{"compound": "orthorhombic Mg3PdCu", "space_group": "Cmcm, #63", "system": "compare: mixture", "method": "LDA", "LDA equilibrium volume [Å³/atom]": 16.01, "LDA formation energy [eV per atom]": -0.334}